Simulation summary

SrMo2O4 in P4/mmm, no spin by r²SCAN -> formation energy -2.29 eV per atom
lead gold indium oxide PbAuInO₅ in P2₁2₁2₁ by r2SCAN+rVV10 -> formation energy -1.06 eV per atom